Simulation summary

formula	symmetry	case	method	remark	result
epitaxial Ag strained to the in-plane lattice of Re(0001)	-	-	r2SCAN+rVV10	this method missed its lab check on wetting	energy per atom to add ML 1, referenced to strain-free bulk metal (negative if wetting) -0.22 eV; formation energy per atom of monolayer 2 relative to the unstrained bulk metal -0.01 eV; formation energy per atom of monolayer 3 relative to the unstrained bulk metal 0.02 eV; difference in surface energy between the 1 ML-covered and clean substrate, film atoms referenced to the bulk metal -0.53 J/m^2; average energy per atom to desorb the whole first monolayer as free atoms 3.39 eV; energy of the substrate-capped first monolayer relative to the uncapped overlayer, per film atom 1.70 eV
H atom transfer from adsorbed CH₃OH to the Si-terminated NbSi₂(101̄2) surface, leaving CH₃O*	-	-	harmonic transition-state theory on rev-vdW-DF2	this method missed its lab check on barriers	lg(k_fwd/s⁻¹) at 200 °C 10.2; lg(k_fwd/s⁻¹) at 300 °C 10.6; lg(k_fwd/s⁻¹) at 400 °C 10.8; log10 of the reverse rate constant in s⁻¹ at 300 °C, per site at unit coverages -1.1; log10 of the fraction of gas-phase collisions with the surface that lead to reaction at 300 °C -0.8
hexagonal AlNiLu	P6̄2m, hexagonal	relaxed using the r2SCAN functional	LAK	-	ρ₀λ product along a (constant mean free path approximation) 16.8 ×10⁻¹⁶ Ω m²; product of bulk resistivity and electron mean free path for current along c, with constant mean free path 7.14 ×10⁻¹⁶ Ω m²; ρλ product (constant mean free path, from the direction-averaged conductivity) 11.6 ×10⁻¹⁶ Ω m²
Ta(NH₂)* + HCl* formation from Ta(HCl)(NH₂)* on the (101̄1) plane of ε-TaN with a terminating N layer	-	-	optB88-vdW//rev-vdW-DF2	the same calculation in rev-vdW-DF2 missed its lab check; freeing the products takes more than this barrier; the barrier may be far too high, as the path may not begin at the reactant's lowest pose; a reactant or product has no intact minimum; further bonds break past the saddle	activation energy from the adsorbed reactant 0.27 eV
brookite TiO2 with 1 Al for Ti and 1 F for O in 8 formula units	-	lowest-energy config. found, stress σ = 0	DFT (LDA)	the same calculation in r2SCAN+rVV10 missed its lab check; these methods wrongly put other TiO2 phases below rutile; the brookite cell's phonons weren't tested	ΔE_tot w.r.t. the rutile-type phase -21.7 meV per formula unit
amorphous In-Zn mixed oxide with a molar In-to-Zn ratio of 1:3	-	Zn atom (bonded to 4 O; 2.42 Å from the defect) at interstitial H (charge +1; as a hydroxyl; nearest metals Zn at 2.3 Å, Zn at 2.4 Å, Zn at 2.4 Å, Zn at 2.6 Å and Zn at 2.6 Å)	DFT-r2SCAN	not checked against measurements; a learned potential made the glass; without the cell's charged background, about 0.2 eV higher per unit of positive charge; with the core hole its sign may differ	initial-state contribution to the Zn 1s binding energy shift from the average over Zn atoms in the defect-free film 0.02 eV; initial-state contribution to the Zn 1s binding energy shift, referenced to the same atom with no defect present 0.10 eV
gas-phase reaction BH2(NEt2) → BH2 + NEt2	-	-	r2SCAN-D4//PBE0-D3(BJ)	not checked against measurements	bond dissociation enthalpy (BDE) at 298 K 515.4 kJ mol⁻¹
gaseous MoO2(NH2)2⁺	-	doublet, cation of: diamidodioxomolybdenum	ωB97X-D3(BJ)	-	O–Mo–O valence angle 113 °
amorphous Al3O3N	-	reaction Al-N + H2O → Al-OH + H-N of one molecule with one Al-N bond, lowest found in a search over such bonds	PBE0-D3(BJ) on r2SCAN+rVV10 geometries	the same calculation in r2SCAN+rVV10 missed its lab check on reaction energies; a learned potential made the glass; the search is unsure in glasses with a metal; the attacked bond doesn't fully break	reaction energy ΔE referenced to the isolated molecule and the bare glass, negative if favorable -1.19 eV
amorphous InGaZnO4 (cooled at 270 K/ps)	-	O atom (bonded to 2 In, 1 Ga and 1 Zn; 3.82 Å from the defect) at interstitial H (charge -1; as a hydroxyl; nearest metals Ga at 2.5 Å, Ga at 2.6 Å, Zn at 2.6 Å, In at 2.7 Å and Ga at 2.8 Å)	LAK on r2SCAN geometries	such values missed their lab check; a learned potential made the glass; it may ionize in a larger cell; metals trap two of the electrons, and in HSE06 such forms are almost never as stable as charge +1; includes a lasting rearrangement of the glass	¹⁷O QCC (C_Q) -2.20 MHz
reaction NH3* + Br* → NH2* + HBr* on Si-terminated ZrSi2(021) (axes c < a < b)	-	-	RPBE//rev-vdW-DF2	-	transition-state energy relative to the separately adsorbed reactants 1.43 eV
Mo	Im-3m	Nb on Mo's site	PBEsol on r2SCAN geometries	not checked against measurements	E_sol(Nb) vs. bulk Nb -0.37 eV
gaseous Cu(acac)(CO)	-	acac: acetylacetonato	PBE0-D3(BJ)	-	dipole moment of the molecule, μ 1.20 D; highest occupied molecular orbital (HOMO) energy -6.63 eV; theoretical HOMO–LUMO gap 5.05 eV; zero-point correction 317.0 kJ mol⁻¹; S° at T = 298 K 439 J/(mol K); harmonic frequency of the mode with the highest IR intensity 2195 cm⁻¹
polar orthorhombic HfO₂ (space group 29) with cation-site Ca at 3.12% and compensating O vacancies on 1.56% of the O sublattice	-	in-plane lattice fixed to the polar phase's (001) plane at +1% biaxial strain, most stable orientation of this phase, one Hf₃₁CaO₆₃ special quasirandom structure	r2SCAN+rVV10	-	mean Bader net atomic charge on calcium 1.58 e; mean Bader net atomic charge on hafnium 2.73 e; mean Bader net atomic charge on oxygen -1.37 e
amorphous SiO₂ with 4.1×10¹⁴ OH/cm²	-	reaction Ru(tmm)(CO)3 → Ru(tmm)(CO)2* + CO (Ru(tmm)(CO)3 = tricarbonyl(trimethylenemethane)ruthenium) at a full inhibitor layer of trimethoxy(phenyl)silane (bound by SiPh(OMe)3 + H* → SiC8H11O2* + CH4O; 2.1 per nm²), less one molecule per cell,, 1.45 nm² supercell, gas pressure 10 Pa	transition-state theory on r2SCAN+rVV10	not checked against measurements; an unconfirmed saddle; one patch of a glass that a learned potential made; the reference layer relaxed to a lower form; the slab has a lower form; with estimated vibrations	log10 of the first-order pre-exponential factor for reaction of the adsorbed species in s⁻¹ at 250 °C 11.9; log10(k/s⁻¹) from the adsorbed state at 250 °C -5.2
adsorbed F₂ on unpassivated Si(100) with a p(2×2) buckled-dimer reconstruction	-	coverage 0.85 per nm², reacted: split into 2 × F (on Si), 1 F-F bond opened	r2SCAN+rVV10	-	Σq_Bader over the original adsorbate atoms -1.75 e; vacuum-level change caused by the adsorbate 0.30 eV
rutile TiO₂ with 1 Mg substituting for Ti and 1 Mg interstitial per 16 formula units	-	lowest-energy configuration found, relaxed at zero stress, space group Cm, ideal rutile axes a ≤ b, single domain, clamped, 0 K	DFT (LDA)	the same calculation in r2SCAN+rVV10 missed its lab check; the rutile cell can't hold a distortion that may lower it; undoped rutile TiO2 comes out much too soft	avg. static dielectric constant κ 69.7; static dielectric tensor component εaa 62.5; static permittivity εb 60.7; static permittivity parallel to the c axis 85.9
CH₃CCHCCH₃ adsorbed on IrAl(110) exposing both Al and Ir atoms	-	-	r2SCAN+rVV10//rev-vdW-DF2	the same calculation in rev-vdW-DF2 missed its lab check	formation energy referenced to gas-phase CH₄ and H₂ 4.24 eV
cubic TiN	Fm3̄m, cubic	oxygen trapped by the titanium vacancy	r2SCAN+rVV10 on rescaled r2SCAN geometries	not checked against measurements	log10 of the vacancy concentration per host atom required to trap 50% of the O at 100 °C -12.5; log10 of the vacancy concentration per host atom required to trap 50% of the O at 400 °C -7.4; log10 of the vacancy concentration per host atom required to trap 50% of the O at 800 °C -5.1
gas-phase dissociative electron attachment e⁻ + GeMeF → GeF + CH3⁻	-	-	CCSD(T)//ωB97X-D3(BJ)	not checked against measurements	Eth (thermochemical, 0 K) 2.73 eV
Si-terminated C11b MoSi2(112) with a flat, clean surface	-	cut with its top layer 0.65 Å above the next (Mo) layer, primitive surface cell	DFT-r2SCAN	-	first interlayer spacing relaxation (negative if contracted) 22.3 %
dissociation of gaseous Al(SiH₃)Cl into AlCl and SiH₃	-	-	ωB97M-V//ωB97X-D3(BJ)	not checked against measurements	bond strength (BDE, 0 K) 0.87 eV
an isolated pair of neutral V and Au atoms	-	lowest electronic state found, relative to the separate atoms	scalar-relativistic ωB97M-V	not checked against measurements	interaction potential at an internuclear distance of 1.3 Å 39.58 eV; interaction potential at an internuclear distance of 1.4 Å 25.34 eV; interaction potential at an internuclear distance of 1.5 Å 16.12 eV; interaction potential at an internuclear distance of 1.6 Å 9.906 eV; interaction potential at an internuclear distance of 1.8 Å 2.912 eV; interaction potential at an internuclear distance of 2 Å -0.260 eV
gas-phase dissociative electron attachment e⁻ + PH2(NHMe) → PH2 + NHMe⁻	-	-	ωB97M-V//ωB97X-D3(BJ)	not checked against measurements	Eth (thermochemical, 0 K) 2.70 eV
gas-phase reaction AsH2(OiPr) → AsH3 + Me2CO	-	-	ωB97M(2)//PBE0-D3(BJ)	not checked against measurements	ΔH_298K for the reaction 25.5 kJ mol⁻¹
AlN (wurtzite), Sr content 4.17% and Zr content 4.17% of cation sites	-	σ = 0, single SQS configuration, Al₄₄Sr₂Zr₂N₄₈	r2SCAN+rVV10	-	density 3.525 g/cm^3; effective polar phonon frequency (⊥ c) 634 cm⁻¹; effective polar phonon frequency along the c axis 537 cm⁻¹
silicon monovacancy near the interface of Si₄O₅N₂ with the (001) face of silicon	-	5.0 Å on the Si side of interface 2, site bonded to 4 Si atoms	DFT-HSE06	one site in one model; the carrier is trapped on other atoms nearby	M_tot (spin) for charge state -2 0.00 μ_B; shortest Si–Si internuclear distance across the vacancy with defect charge q = -2 2.40 Å
bare C54-TiSi2(001)	-	C atom (bonded to 3 H and Ga, and to Ti of the surface; one of 2 alike) of intact adsorbed GaMe3, coverage 0.64 per nm²	r2SCAN ΔSCF on r2SCAN+rVV10 geometries	its lab check passed, but had no case like this; the thin slab distorts; the surface is metastable, as it has a lower form; at best metastable, as a reacted form is lower	C 1s binding energy (referenced to the Fermi level, calibrated to one measured line) 284.00 eV
t-ZrO₂:Sr (P42/nmc) with 3.12% Sr on the cation sublattice and 1.56% charge-compensating V_O on the O sublattice	-	in-plane lattice fixed to the polar phase's (111) plane at -3% biaxial strain, most stable orientation of this phase, one Zr₃₁SrO₆₃ special quasirandom structure	HSE06 on r2SCAN+rVV10 geometries	not checked against measurements; the tetragonal cell is distorted, and is tetragonal only on average	theoretical band gap (counting any defect levels) 5.55 eV
α-Al₂O₃	R3̄c, rhombohedral	carbon-on-oxygen substitution, 1×10²⁰ cm⁻³ defects in the +4 charge state, C displaced on relaxation into an interstitial–vacancy-like pair, without phonon–carrier scattering	PBEsol (partly with r2SCAN force constants) + T-matrix and Boltzmann transport	the same calculation in r2SCAN missed its lab check on dopants that give free carriers; the defect's scattering is probably a little low	average inverse phonon lifetime due to defects at 2 THz 3.6 ns⁻¹; average inverse phonon lifetime due to defects at 3 THz 26 ns⁻¹; average inverse phonon lifetime due to defects at 4 THz 150 ns⁻¹; average inverse phonon lifetime due to defects at 6 THz 340 ns⁻¹; average inverse phonon lifetime due to defects at 8 THz 310 ns⁻¹; average inverse phonon lifetime due to defects at 12 THz 290 ns⁻¹
gas-phase reaction Ge(OH)4 → Ge(OH)3 + OH	-	-	PBE0-D3(BJ)	not checked against measurements	bond dissociation enthalpy (BDE) at 298 K 422.8 kJ mol⁻¹; molar reaction entropy Δ_rS_m at 298 K and 1 bar 171 J/(mol K)
alpha-GaN	-	fluorine interstitial next to a hydrogen interstitial, charge 0, Cs symmetry, local vibrational mode: the 3rd highest of 8, a bend or wag of H across its bond to N	DFT-r2SCAN	may lie within the host's longitudinal optical band	ν_harm(¹⁵N) − ν_harm(¹⁴N) for substitution of one N at a distance of 1.01 Å from the defect H -4.8 cm⁻¹